Calculated properties

crystal	symmetry	case	theory	remark	result
amorphous InGaZnO₄ surface model (OH coverage = 6.9 nm⁻²)	-	band of the O-H stretch of weakly hydrogen-bonded OH bonded to two Zn (one mode per cell) at the reacting site after the step O-AlCl2* + H2O → O-AlCl(OH)* + HCl (earlier: AlCl3 monomer binds at O-H and loses Cl as HCl), 1.2 nm² supercell	PBEsol	such values missed their lab check in r2SCAN+rVV10; one small patch, and a learned potential made the glass; the product may have lower forms	harmonic wavenumber 3481 cm-1
HfSiO4	I41/amd	B on Si's site next to Si on Hf's site, charge 0, spin 1/2, about C1 symmetry, nucleus: O with 1 Si at 1.68 Å and 1 Hf at 2.49 Å, with the most spin	HSE06	a lower, rearranged state exists	isotropic ¹⁷O hyperfine coupling a -59.4 MHz; axial ¹⁷O hyperfine coupling b (A∥ = a + 2b) -115 MHz; net spin on the atom (in its Voronoi cell) 0.720 electrons; net s spin on the atom (in its PAW sphere) 0.012 electrons; net p spin on the atom (in its PAW sphere) 0.605 electrons
bare monoclinic ZrO2(-111)	-	surface Zr atom (bonded to 6 O, and to O of the adsorbate; 1.4 Å below the adsorbate-free surface's top heavy atom; one of 2 alike) beside reacted EtCOOH (split into C3H5O2 (on Zr) and H (on O)), coverage 0.75 per nm²	r2SCAN ΔSCF on r2SCAN+rVV10 geometries	its lab check passed, but had no case like this; other products may be lower; less sure for a transition metal in a compound	core-level Zr 3d5/2 binding-energy shift (relative to the substrate's own line) -0.03 eV; initial-state part of the Zr 3d5/2 shift (relative to the substrate's own line) -0.10 eV; final-state (screening) part of the Zr 3d5/2 shift (relative to the substrate's own line) 0.07 eV
the reaction Mo(cyclo[C(CHCH3)CHCHCHCH])* → Mo* + cyclo[C(CHCH3)CHCHCHCH]* on Mo(110)	-	-	harmonic transition-state theory on rev-vdW-DF2	this method missed its lab check on barriers	log10 of the backward rate constant in s⁻¹ (300 °C, per site at unit coverages) 10.8
gallium antimonide (GaSb)	F4̄3m, #216	Sb primary knock-on atom (PKA), one simulation of a primary knock-on atom with 4 bonds to gallium, 0 K cell of 144 atoms, launched with 11.9 eV roughly 3° off [111] and 68° from head-on toward a bonded neighbor, launch line passing 2.3 Å from the gallium atom 4.5 Å ahead	r2SCAN molecular dynamics	-	kinetic energy of the struck atom (at 78.29 fs) 3.23 eV; kinetic energy of the struck atom (at 115.92 fs) 1.15 eV; kinetic energy of the struck atom (at 175.92 fs) 0.57 eV; kinetic energy of the struck atom (at 258.42 fs) 0.20 eV; kinetic energy of the struck atom (at 385.92 fs) 0.33 eV; kinetic energy of the struck atom (at 573.42 fs) 0.08 eV
TS2 for the aqueous HO₂⁻ oxidation of the Ge-Si bond in the GeH₂(SiH₃)-SiH₃ cluster model of SiGe	-	4 further explicit waters, etchant at 1 mol/L, multistep oxidation; at this point: Ge-Si breaks	ωB97M-V/SMD//B3LYP-D4	-	Ge-Si Wiberg bond order (bond to the leaving group) 0.19; intrinsic atomic orbital charge on the central Ge -0.35 e; intrinsic atomic orbital charge on the leaving Si 0.92 e
amorphous form of In₂O₃	-	O atom (bonded to 3 In at 2.09 to 2.15 Å), quenched sample no. 5, free of defects	HSE06 on r2SCAN geometries	such values missed their lab check; a learned potential made the glass	quadrupole coupling C_Q of ¹⁷O 4.83 MHz
OH/H-terminated Ge(100)-(2×1) (one of each per dimer, all OH on the same side of the dimer row)	-	band of the Ge-O stretch of OH bonded to Ge (3 modes per cell) at the reacting site before the step O-H* + Hf(NEtMe)4 → O-Hf(NEtMe)3* + HNEtMe, 1.3 nm² supercell	rev-vdW-DF2	-	harmonic wavenumber (intensity-weighted mean) 612 cm-1
reaction of HF with the hafnium silicate model compound Hf(OSiH₃)₂(OH)-OSiH₃ to break the Hf–O bond under aqueous conditions	-	extra explicit waters: 3, etchant: 1 M, path: new group binds to the metal first	LC-ωPBE-D3(BJ)/SMD//B3LYP-D4	this method missed its lab check; includes the metal's uptake of water; the metal may hold too few waters; forms with a further bridge, which can be much lower, were left out	Gibbs energy of the product complex relative to the separated reactants (25 °C) -67.7 kJ/mol
added Sc atom in a-Si₂N₂O	-	averaged over cells with only the lowest-energy site of each counted	HSE06 on r2SCAN geometries	not checked against measurements; a learned potential made the glass; the guest binds to a flaw of the glass in some cells	transition level above valence band (+3/+1) 1.20 eV
interstitial Si near the interface of SiO2 on Si(001) (model 3)	-	host: amorphous SiO₂, depth from interface 1: 0.2 Å, coordination at charge +2: 2 O + 2 Si, at charge 0: 1 O + 2 Si	r2SCAN	one site in one model; shallow levels aren't counted	stable charge across the gap of Si 0.00 e
a-Si₂N₂O terminated by NH₂ (1.7 nm⁻²), OH (3.4 nm⁻²) and NH (3.4 nm⁻²)	-	surface N atom (bonded to 2 H and Si, and to C of the adsorbate; donating 2 H bonds to N; 0.6 Å below the adsorbate-free surface's top heavy atom) beside intact adsorbed MeCHO, coverage 0.85 × 10¹⁴ cm⁻²	PBEsol ΔSCF on r2SCAN+rVV10 geometries	its lab check passed, but had no case like this; one small patch, and a learned potential made the glass; the surface is metastable, as it has a lower form; at best metastable, as a reacted form is lower	core-level N 1s binding energy (from the vacuum level of the adsorbate-free surface, calibrated to one measured line) 404.78 eV; core-level N 1s binding-energy shift (relative to the substrate's own line) 2.48 eV
a single Au adatom on monolayer MoS2 under 3% of biaxial tension	-	-	rev-vdW-DF2	the same calculation in r2SCAN+rVV10 missed its lab check on metal adatoms	adsorption energy from the free atom (negative if bound) -0.931 eV
gallium phosphide (GaP)	-	Cr-on-Ga substitution, charge 0, spin 3/2, about C3v symmetry, nucleus: Ga with 4 P at 2.35 to 2.36 Å, 3.96 Å from the atom with the most spin, mean of 3 alike	HSE06	the isotropic part lacks core polarization	isotropic ⁶⁹Ga hyperfine coupling a 38.2 MHz; axial ⁶⁹Ga hyperfine coupling b (A∥ = a + 2b) 2.03 MHz
La on Si's site with added H near the interface of nitrided SiO2 on the polar faces of 4H-SiC	-	2.9 Å into the 4H-SiC from interface 1, the Si face, (0001), of 4H-SiC against nitrided SiO2	r2SCAN	one site in one model; not checked against measurements	passivation reaction energy (negative if exothermic) exchanging atoms with H2 molecules (Fermi level at mid-gap of 4H-SiC) 0.82 eV
Pt(111) (clean surface)	-	ordered monolayer of the alcohol C12H26O (R-OH → RO* + ½ H2, R = dodecyl), 3.75 molecules per square nanometre, with 1 in the computational cell	r2SCAN+rVV10 on rev-vdW-DF2 geometries	this kind of calculation missed its lab check; such changes were mostly too negative	change in work function on coating -1.02 eV
ZrSSe(Se-Zr-S)/GaSe in AbbA CaB stacking, ZrSSe on top and its atoms listed from the bottom	-	atomic planes listed from the bottom, A/B/C for anions, layers strained to share one in-plane unit cell	HSE06-D3(BJ) on r2SCAN+rVV10 geometries	not checked against measurements; sensitive to the layer spacing, which this method didn't relax	energy relative to AbbA BcA stacking 17.14 meV per unit cell
cubic diamond (C)	-	S on a lattice site, charge -1, spin 1/2, about C2v symmetry, nucleus: C with 4 C at 1.53 to 1.58 Å, 2.67 Å from the atom with the most spin, mean of 2 alike	PBEsol on HSE06 geometries	probably depends on the cell's size	isotropic ¹³C hyperfine coupling a 71.5 MHz; axial ¹³C hyperfine coupling b (A∥ = a + 2b) 0.52 MHz; net spin on the atom (in its Voronoi cell) 0.015 electrons
monoclinic HfO2	P21/c	C on O's site next to Sr on Hf's site, charge -2, on the O site with 3 Hf at 2.04 to 2.14 Å, atom: Hf with 6 O at 1.97 to 2.49 Å and 1 C at 2.11 Å, 2.1 Å from the defect	r2SCAN	-	Bader charge of Hf (ground state) 2.44 e; change in the Bader charge of Hf (from the perfect crystal) -0.21 e
2H-MoTe2 (P63/mmc) with F on 2.08% of the Te sites (5.4×10²⁰ cm⁻³)	-	bulk layered crystal, periodic array of neutral dopants, at the undoped r2SCAN+rVV10 lattice, site symmetry m, no spin-orbit coupling	TASK on r2SCAN+rVV10 geometries	not checked against measurements; another form is close in energy, and other methods may prefer it; the conduction band edge is ill-defined	shift on doping of the lowest level into which the conduction band edge splits (majority spin) -0.039 eV; spectral weight of the lowest level into which the conduction band edge splits (majority spin) 17 %; shift on doping of the second-lowest level into which the conduction band edge splits (majority spin) 0.024 eV; spectral weight of the second-lowest level into which the conduction band edge splits (majority spin) 71 %
4H-SiC	P63mc	interstitial N next to interstitial N, 4H polytype, charge -2, on the C site with 4 Si at 1.88 to 1.90 Å	r2SCAN	-	Bader charge of C (one atom 0.9 Å from the defect's centre) -0.59 e; Bader charge of Si (one atom 1.4 Å from the defect's centre) 2.86 e; Bader charge of Si (one atom 2.3 Å from the defect's centre) 2.73 e; Bader charge of Si (one atom 2.4 Å from the defect's centre) 2.73 e; Bader charge of C (one atom 2.5 Å from the defect's centre) -2.71 e; Bader charge of C (one atom 2.6 Å from the defect's centre) -2.71 e
bond scission in SiH₃N(CH₃)₂* giving N(CH₃)₂* and SiH₃* on the Si-terminated (101̄2) facet of TaSi₂ bearing 11.8 Si adatoms per nm²	-	1.53 nm² surface supercell	r2SCAN+rVV10//rev-vdW-DF2	not checked against measurements	reaction energy (each species adsorbed separately) -0.74 eV
reaction Al(CH3)3* → Al(CH3)2* + CH3* on Ru(10-15) precovered with 2.4 Me-amd per nm²	-	1.69 nm² cell, Me-amd: N,N'-dimethylacetamidinate	RPBE//rev-vdW-DF2	an adsorbed state may be short-lived; it may split as it lands; the barrier may be far too high, as the path may not begin at the reactant's lowest pose; the reactant is unbound in this method, so this means little	activation barrier from the adsorbed reactant 1.25 eV
ZrF₄(1̄11) in the β phase	-	ligand transfer F* + BBr3 → Br* + BFBr2, which hands Br to a top Zr atom (originally bonded to 6 F), surface unit cell of 1.80 nm²	RPBE//r2SCAN+rVV10	not checked against measurements	adsorption energy before reaction (negative if bound) 0.43 eV; reaction energy (from the separated reactants to the separated products) -0.25 eV; reaction energy (from the separated reactants to the adsorbed products, before desorption) 0.07 eV; desorption energy of the gaseous product -0.32 eV